the 180° domain wall on (31-40) in wurtzite CuBr, an IDB* with a kink every 3½ cells, whose step moves those kinks; r2SCAN+rVV10 (remark: this method missed its lab check); dilatation normal to the domain wall -13 pm
eighth transition state in the aqueous cleavage of the Si-N bond of Si(NH2)2F-NHSiH3 (a cluster model of silicon nitride) by water (helped by H2PO4⁻), 3 further explicit waters, etchant at 1 mol/L, associative path; at this point: Si-N breaks; B3LYP-D4/C-PCM; Si–N distance to the leaving group 2.756 Å; magnitude of the unstable-mode frequency 91 cm^-1
polar orthorhombic (Pca21) Hf0.5Zr0.5O2 with Ge on 6.25% of the cation sites, (001) film at -1% biaxial strain, one quasi-random Hf15Zr15Ge2O64 cell, uniform polarization reversal with the polar and spacer layers swapping roles; DFT (r2SCAN) (remark: the same calculation in r2SCAN+rVV10 missed its lab check; real films switch at far lower fields); intrinsic coercive field from the maximum slope of the switching path, forward 10.1 MV/cm; theoretical intrinsic coercivity from the steepest slope of the polarization-reversal path, backward 9.4 MV/cm
BF2 on Ir(111); rev-vdW-DF2 (remark: this method missed its lab check); reaction energy to form it from the gases HF, BH3 and H2 -3.79 eV
wz-AlN:Mg,Sn with 4.17% Mg and 4.17% Sn as percentages of all cation sites, stress-free, one quasi-random Al44Mg2Sn2N48 cell, uniform polarization reversal through the layered hexagonal structure; r2SCAN+rVV10; average anion displacement relative to the cations 1.184 Å; average dynamical charge per anion along the switching path -2.97 e
a-Al2O3 (7.2 OH/nm²), reaction O-H* + MoO2Cl2 → O-MoO2Cl* + HCl at a full inhibitor layer of (diethylamino)trimethylsilane (bound by SiMe3(NEt2) + H* → SiC3H9* + C4H11N; 2.7 per nm²), less one molecule per cell,, 1.11 nm² cell; HSE06-D3(BJ)//r2SCAN+rVV10 (remark: not checked against measurements; one patch of a glass that a learned potential made; the slab has a lower form); ΔETS (vs. separated reactants) -0.17 eV; activation energy from the adsorbed state 1.09 eV; E(adsorbed products) − E(separated reactants) -0.85 eV; E(separated products) − E(separated reactants) -0.44 eV
a 6-atom Cu cluster on bare TiN(100), lowest heaped or upright form; r2SCAN+rVV10; shortest intracluster Cu–Cu distance 2.34 Å; shortest adsorbate–N(surface) distance 1.92 Å; Bader net charge on the supported cluster (positive = electron-deficient) -0.32 e; sum of the Hirshfeld spin moments of the cluster atoms 0.0 μB; binding energy of the cluster to the surface, relative to the free cluster in the same frozen geometry (positive if bound) 6.43 eV
GaN (P63mc, no. 186), ordered alloy with Al substituting for 1 of 6 Ga atoms, wurtzite structure, neutral Ga5AlN6 cell of symmetry P31m, in shear on (10-10) along [-12-10], other stresses relaxed; DFT (PBEsol) (remark: not checked against measurements; earlier instabilities weren't tested); ideal shear strength (first maximum of the true stress) 18.9 GPa; shear strain (engineering) at peak stress 28 %; solute-induced relative change in the ideal shear strength (ISS) of the host -1.2 %
polar o-ZrO2 with 6.25% of the cations replaced by Ba and 3.12% of the O sites left vacant as compensation, stress-free, one quasi-random Zr30Ba2O62 cell; r2SCAN+rVV10 (remark: not checked against measurements); a-axis lattice parameter 5.315 Å; b lattice parameter 5.056 Å; cell parameter c 5.144 Å
gaseous CoH2Cl, name: chlorodihydridocobalt; ωB97X-D3(BJ) (remark: a ground state's spin is unsure; a species has a lower, rearranged form); Hirshfeld charge on Co 0.26 e; net charge on each H atom from Hirshfeld population analysis -0.03 e; Hirshfeld charge on Cl -0.20 e
a-InGaZnO4 cooled at a rate of 270 × 10¹² K/s, Zn atom (bonded to 4 O; 2.93 Å from the defect) at an O vacancy holding one H (charge +1; as H on metal; the missing O was bonded to 1 In and 3 Zn; nearest metals Zn at 1.9 Å, Zn at 2.3 Å, In at 2.6 Å, Zn at 2.9 Å and Ga at 3.2 Å); HSE06 on r2SCAN geometries (remark: such values missed their lab check; a learned potential made the glass; includes a lasting rearrangement of the glass; the sign means little, as η is near 1); ⁶⁷Zn quadrupole coupling constant (C_Q) 24.5 MHz
cubic Ni3Si (Pm-3m, no. 221), one C atom captured by the Si monovacancy, C next to 4 Ni, including the vacancy's formation, C taken from diamond, removed Si referred to the pure element; DFT (r2SCAN) (remark: not checked against measurements); solution energy without ZPE correction 4.39 eV
Ge(100)-(2×1), with one H on each dimer atom, Cl atom (in ClMoO2; bonded to Mo) of the adsorbed product of the step Ge-H* + MoO2Cl2 → Ge-MoO2Cl* + HCl, coverage 0.78 per nm²; HSE06 ΔSCF on r2SCAN+rVV10 geometries (remark: its lab check passed, but had no case like this; the product may have lower forms; less sure, as electrons probably drifted into a level that the hole pulls down); Cl 2p3/2 core-level binding energy (CLBE, from the surface's pre-adsorption vacuum level, aligned to one measured peak) 203.84 eV
amorphous SiO2 with 4.1 OH per nm², reaction [C2H2N3]* + Mo(CO)6 → [C2H2N3]Mo(CO)5* + CO at a full inhibitor layer of 1,2,4-triazole (bound by triazole + OH* → C2H2N3* + H2O; 3.4 per nm²), 1.45 nm² cell; rev-vdW-DF2//r2SCAN+rVV10 (remark: not checked against measurements; one patch of a glass that a learned potential made; the slab has a lower form); E(adsorbed products) − E(separated reactants) 0.08 eV; E(separated products) − E(separated reactants) 0.25 eV
tetragonal (P42/nmc) Hf0.5Zr0.5O2 with In on 12.5% of the cation sites and Ta on 12.5% of the cation sites, stress-free, one quasi-random Hf12Zr12In4Ta4O64 cell; DFT-LDA (remark: not checked against measurements; the tetragonal cell is distorted, and is tetragonal only on average); orientationally averaged ε∞ 5.40
aqueous cleavage of the Ge-Si bond of Ge(OSiH3)3-SiH3 (a cluster model of SiGe under its native oxide) by HF, 3 further explicit waters, etchant at 1 mol/L, an alternative to the lowest path found, associative path; PBE0-D3(BJ)/SMD//B3LYP-D4 (remark: this method missed its lab check; ωB97M-V's barriers for Ge and SiGe are far above those from measured etch rates); Gibbs free energy barrier at 25 °C (largest rise from the reactants or any preceding minimum) 195.7 kJ/mol
4-layer stack of BN in Ab Ba Ab Ba stacking, sites lettered from the bottom, anions in capitals; rev-vdW-DF2 (remark: not checked against measurements); a (fixed at the monolayer value) 2.509 Å; interlayer E_bind (per interface) 21.01 meV/Å^2; electrostatic potential jump from the vacuum below to the vacuum above 0.0 mV; out-of-plane 2D polarization (positive upward) 0.000 pC/m
amorphous hydrogenated silicon carbonitride (a-SiCN:H) containing 21 at.% hydrogen (Si46N32C26H28 model), one NH3 molecule; transition-state theory on rev-vdW-DF2 on r2SCAN+rVV10 geometries (remark: not checked against measurements; the glass is a bond-switching model; for the intact gas, which may also react with the glass; uncertain by an order of magnitude or more; a real film may be far more permeable; in some cells one of the path's saddles is unconfirmed, so the barrier may be too low, or a lower path may be missing, or counted from a lower form of the glass); log10 permeability in mol/(m s Pa) at 200 °C (dilute-gas limit, median of 5 cells) -38.8; log10 permeability in mol/(m s Pa) at 400 °C (dilute-gas limit, median of 5 cells) -32.0
Ag at the Mo(110)/TiN(111) coincidence interface with Ti-terminated TiN, substituting on the most compressed Mo site, one solute atom per 0.98 nm², matched at 14:13 surface cells, rotated by 0.8°, TiN strained by 0.2% and -2.7%; DFT (r2SCAN) (remark: not checked against measurements; an idealized interface, with no sites tried inside the TiN); energy change on moving the solute from a substitutional site in bulk Mo to the segregation site 0.15 eV
a-InZnO (In:Zn = 2:1), metal atom (of those within 4 Å) whose 1s level changes most at interstitial H (charge +1); DFT (r2SCAN) (remark: such values missed their lab check; a learned potential made the glass; some sites include a lasting rearrangement of the glass); site-averaged magnitude of the ⁶⁷Zn NMR quadrupolar coupling C_Q (4 such Zn sites) 16.0 MHz; ⁶⁷Zn NMR quadrupolar coupling magnitude abs(C_Q), lowest of 4 Zn sites 11.7 MHz; max abs(C_Q) of ⁶⁷Zn over 4 sites where the atom is Zn 20.1 MHz; 1σ scatter of absolute ⁶⁷Zn C_Q values over 4 sites occupied by Zn 3.4 MHz
zinc-blende AlAs (F-43m), Zr on Al's site, charge +1; hybrid DFT (HSE06); Zr–As interatomic distance (4 closest As neighbours) 2.59 Å; spring constant along the Zr–As axis for each of the 4 nearest As atoms 8.3 eV/Å²
surface reaction MoO2Br2_ads → MoOBr2_ads + O_ads on Mo(110) with 10.7 × 10¹⁴ cm⁻² of preadsorbed O, 1.12 nm² cell; harmonic transition-state theory on optB88-vdW//rev-vdW-DF2 (remark: the same calculation in rev-vdW-DF2 missed its lab check on clean surfaces' barriers; the layer has a lower arrangement that the search missed; the saddle has no imaginary mode on a rigid slab; the layer rearranges into a higher form than its reference, and a lower one may exist; an earlier saddle may be higher; may be too fast, as any rise to the separated fragments isn't counted); log10 of the probability of reaction per impinging gas molecule at 300 °C, provided the layer does not block it 0.0
P2O5-SiO2 glass with an atomic ratio Si:P of 8:1 (model composition Si32P4O74), one He atom, at one cell's lowest site, centred 3.04 Å from the nearest atom of the undisturbed glass, closest contact He to O 3.08 Å; rev-vdW-DF2 on r2SCAN+rVV10 geometries (remark: not checked against measurements; the glass is a bond-switching model); E_sol (vs. free gas, < 0 if bound) -0.08 eV
monoclinic HfO2 (P21/c, no. 14), Ta_{Hf}, charge -1, spin 1, about C1 symmetry, nucleus: Ta with 7 O at 2.10 to 2.26 Å, part of the defect and with the most spin; PBEsol on HSE06 geometries (remark: transition-metal guests' couplings missed their lab check; much of the isotropic part may be the PAW potential's error; the PAW potential made test molecules' isotropic parts too large; the orbital term is left out, and may be large; the isotropic part lacks core polarization); Fermi contact term of the ¹⁸¹Ta hyperfine coupling -236 MHz